Calculated properties

## intermetallic CoAl2 [Fddd, no. 70], constrained to the CoCd2 lattice
PBEsol+DMFT results
largest lasting moment of a d shell in the paramagnet: 0.459 μB
largest instantaneous moment of a d shell: 1.463 μB
mass enhancement of the quasiparticles: 1.804

## RbCrTeO6 [P312, no. 149], at 5 GPa
PBEsol+DMFT results
largest lasting moment of a d shell in the paramagnet: 1.012 μB
largest instantaneous moment of a d shell: 1.839 μB
mass enhancement of the quasiparticles: 3.347

## intermetallic NbMoPt6 [P4/mmm, no. 123], -1.5% equibiaxial strain in (001)
PBEsol+DMFT results
largest lasting moment of a d shell in the paramagnet: 1.177 μB
largest instantaneous moment of a d shell: 2.120 μB
mass enhancement of the quasiparticles: 1.490

## intermetallic WTiCo8Al2 [P3m1, no. 156]
PBEsol+DMFT results
largest lasting moment of a d shell in the paramagnet: 0.372 μB
largest instantaneous moment of a d shell: 1.611 μB
mass enhancement of the quasiparticles: 1.482